Calculated properties

C in Si(001) at +0.5% strain under Bi at Δμ = −0.35 eV | VASP (PBE) | surface free energy: 0.835 J m-2 | average surface stress τ_avg: -0.914 N/m | distance from a phase boundary: 0.28 eV | segregation energy (E_segr): 0.0405 eV
Rb2LaBrF4 [P4/mmm] | PBEsol ΔSCF | Stokes shift energy of trivalent cerium: 0.13 eV | Ce³⁺ 5d level depth below the CBM: 0.61 eV
CrMn2SnC [P4/mmm] | r2SCAN | cell volume per atom: 14 Å³/atom
ThAu2Pb [Fm-3m] | PBE | cell volume per atom: 24 Å³/atom